According to PBEsol on r2SCAN+rVV10 geometries, a free-standing GeO$_{2}$(100) thin film (rutile, P42/mnm, 6 cation layers) ((2×2) surface cell of 51 Å², 5 H$_{2}$O adsorbed per side) (remark: not checked against measurements) has a total energy minus the energies of bulk rutile (P42/mnm) and isolated H$_{2}$O at 0 K of -139.5 meV per cation.
At the DFT (r2SCAN) level, the $\mathrm{Si_{Y}}$-$\mathrm{N_{O}}$ complex in bixbyite yttrium oxide (charge +2, C1 symmetry, local vibrational mode: the 5th highest of 5, mainly a stretch of O-N) (remark: may lie within the host's longitudinal optical band) shows a mode kinetic energy fraction on O at 1.60 Å from the defect's N of 0.52, a kinetic energy distribution (KED) fraction for the N atom in the defect of 0.40, a kinetic energy distribution (KED) fraction for the Si atom in the defect of 0.02 and an angular deviation from ⟨100⟩ of the motion of the nitrogen atom in the defect of 15 deg.
At the BEEF-vdW on rev-vdW-DF2 geometries level, an ordered monolayer of the amine C10H6F17N (R-NH2 → RNH2*, R = 1H,1H,2H,2H-perfluorodecyl) on bare WC(0001), ending in W (3.42 molecules per nm², 1 per cell) (remark: this kind of calculation missed its lab check; such changes were mostly too negative) shows an overlayer-induced change in work function ΔW of -1.24 eV.
At the DFT (r2SCAN) level, an O vacancy with added F near the interface of amorphous Al2O3 on amorphous In3GaZn2O8 (6.7 Å into the amorphous In3GaZn2O8 from interface 2) (remark: one site in one model; the defect moves or rebonds away from this site; a lower structure may be missing; includes a wider rearrangement of the stack; its depth differs with its charge; not checked against measurements) shows an energy to release F to an interstitial site 5.9 Å into amorphous In$_{3}$GaZn$_{2}$O$_{8}$, Fermi level at the VBM of amorphous In$_{3}$GaZn$_{2}$O$_{8}$ of 0.40 eV, an E$_{b}$(F) referenced to F interstitial 5.9 Å inside a-In$_{3}$GaZn$_{2}$O$_{8}$, bound > 0, E$_{F}$ = midgap of a-In$_{3}$GaZn$_{2}$O$_{8}$ of 0.40 eV and a binding energy relative to interstitial F 5.9 Å into amorphous In$_{3}$GaZn$_{2}$O$_{8}$, bound positive, Fermi level at the amorphous In$_{3}$GaZn$_{2}$O$_{8}$ conduction band edge of 0.40 eV.
According to hybrid DFT (HSE06), the $\mathrm{Sr_{Hf}}$-$\mathrm{Sc_{Hf}}$ complex in HfO$_{2}$ (hafnium oxide) (Pca2$_{1}$) (ground-state structure at each charge state q) (remark: the pair may not be bound; its two charges lie on unlike sites or axes; not checked against measurements) has a defect level E(-1/-3) − E$_{v}$, hydrostatic strain with ΔV/V₀ = -1.5% of 1.661 eV, a defect level E(-1/-3) − E$_{v}$, hydrostatic strain with ΔV/V₀ = +1.5% of 1.609 eV, a (-1/-3) charge transition level above the VBM at -2% biaxial strain in the (001) plane of 1.720 eV, a (-1/-3) charge transition level above the VBM at +2% biaxial strain in the (001) plane of 1.540 eV, an ε(-1/-3) − E$_{VBM}$ under [100] uniaxial stress at -1% strain of 1.610 eV and an ε(-1/-3) − E$_{VBM}$ under [100] uniaxial stress at +1% strain of 1.652 eV.
At the RPBE on r2SCAN geometries level, the point defect $\mathrm{Os_{Ta}}$ in TaC (tantalum carbide) (Fm$\bar{3}$m) (chemical potentials bounded by the elemental phases or spontaneous vacancy formation, competing compounds not considered) (remark: not checked against measurements) shows a solution energy of Os under Ta-rich conditions, relative to bulk Os of 2.93 eV and a solution energy of Os under C-rich conditions, relative to bulk Os of 2.51 eV.
At the r2SCAN+rVV10 level, an F atom (in F3S, which has no bond to the surface; bonded to S; F-S 1.58 Å; one of 2 alike) of reacted SF6 (split into F3S (with no bond to the surface) and 3 × F (on Al)) on clean (111) surface of aluminum (coverage 0.91 × 10¹⁴ cm⁻²) (remark: other products may be lower) shows a height along the surface normal, measured from the adsorbate-free slab's topmost heavy atom of 3.2 angstrom.
At the BEEF-vdW + harmonic transition-state theory on rescaled rev-vdW-DF2 geometries and vibrations level, O out-diffusion at the Ni/Si-terminated NiSi(010) surface (axes b < a < c, outward move of the weakest-bound O from an adlayer of 5.2 atoms/nm² (3 per cell), from its most stable site no more than 2.15 Å below the surface to the most stable surface site, other O atoms left on the surface) (remark: not checked against measurements; a whole plane shifted sideways, so it may depend on the slab's size; metastable, as a structure with a displaced host atom lies lower; a lower route may have been missed) shows a common logarithm of the first-order rate constant (s⁻¹) at 200 °C of 9.9, a common logarithm of the first-order rate constant (s⁻¹) at 300 °C of 10.5 and a common logarithm of the first-order rate constant (s⁻¹) at 400 °C of 10.9.
At the PBEsol on r2SCAN geometries level, Cd migration by the interstitial mechanism in HfN (Fm-3m) (remark: not checked against measurements) shows a migration energy for three-dimensional diffusion of 2.64 eV, a solution energy at the highest saddle point, relative to bulk Cd of 14.95 eV, an energy of the true interstitial relative to the lowest-energy configuration, in which it occupies a host site of 1.94 eV and a migration barrier for purely interstitial diffusion, without occupying a host lattice site of 0.70 eV.
At the hybrid DFT (HSE06) level, the point defect $\mathrm{Mo_{Li}}$ in ferroelectric lithium tantalate shows a zero-phonon energy for hole capture at a centre of charge +3 of 2.73 eV, a Franck–Condon shift for hole capture at charge +3 of 1.23 eV, an average phonon energy ⟨ħω⟩ for hole trapping at a defect of charge +3 of 72 meV, a S (Huang–Rhys, lower bound) for h⁺ capture at q = +3 of 17.2, a classical barrier for nonradiative hole capture in charge state +3 of 0.46 eV and a luminescence band maximum for radiative capture of a hole by the defect with charge +3 of 1.50 eV.
According to LAK on r2SCAN geometries, an O atom (bonded to 2 In and 1 Ga at 1.85 to 2.23 Å) in amorphous ternary oxide containing indium and gallium in a mole ratio of 2 to 1 (sample 5, generated by quenching, no defect introduced) (remark: such values missed their lab check; a learned potential made the glass) has a C_Q(¹⁷O) of 3.18 MHz.
According to PBEsol on HSE06 geometries, the point defect $\mathrm{Tc_{Al}}$ in wurtzite aluminum nitride (charge -2, spin 2, about Cs symmetry, nucleus: Tc with 4 N at 2.13 to 2.28 Å, part of the defect and with the most spin) (remark: transition-metal guests' couplings missed their lab check; the orbital term is left out, and may be large) has an isotropic hyperfine coupling constant a$_{iso}$ of ⁹⁹Tc of -47.2 MHz and a technetium-99 anisotropic hyperfine coupling b (A∥ = a + 2b) of 23.7 MHz.
According to LC-ωPBE-D3(BJ)/SMD//B3LYP-D4, the aqueous cleavage of the Si-O bond of Si-OH at a corner of the cube Si8O12, whose other corners bear H (a cluster model of SiO2) by water (3 further explicit waters, in pure water, associative path) (remark: this method missed its lab check; the change with temperature is unreliable) has a log10 of the per-bond transition state theory rate in s⁻¹ at 80 °C in pure H2O of -2.5 and a log10 of the per-bond transition state theory rate in s⁻¹ at 160 °C in pure H2O of -1.5.
At the rev-vdW-DF2 level, the band of the skeletal bend at C bonded to O and Ru (mixed with the skeletal bend at Ru bonded to C and 9 Ru; 4 modes per cell) at the reacting site after the step W(CO)5* → W(CO)4* + CO* (earlier: W(CO)6 dissociates at its bond to CO) on clean (0001) surface of ruthenium (computational cell 1.0 nm² in area) (remark: such values missed their lab check in r2SCAN+rVV10; the product may have lower forms) shows an intensity-weighted mean harmonic frequency of 405 cm⁻¹.
At the rev-vdW-DF2//r2SCAN+rVV10 level, the reaction Cu* + Cl* + HI(g) → CuI* + HCl(g) at a top Cu atom (originally bonded to 3 Cl) on CuCl(110) (1.60 nm² cell) (remark: not checked against measurements; the whole slab distorted, so it may not be the real surface) shows a reaction energy of ligand uptake of -0.54 eV.
According to DFT (r2SCAN), a Zn atom (bonded to 4 O; 3.70 Å from the defect) at interstitial H (charge -1; as H on metal; nearest metals In at 1.8 Å, Ga at 2.5 Å, Zn at 2.7 Å, In at 3.0 Å and Ga at 3.1 Å) in amorphous phase of In-Ga-Zn-O with 3:2:1 cation stoichiometry (remark: not checked against measurements; a learned potential made the glass; usually not the lowest form at this charge; without the cell's charged background, about 0.2 eV higher per unit of positive charge; with the core hole its sign may differ) has a Zn 1s binding energy shift in the initial-state approximation, relative to the Zn mean in the pristine film of -0.03 eV and an initial-state Zn 1s core-level shift (CLS) from the same atom's binding energy in the pristine structure of 0.03 eV.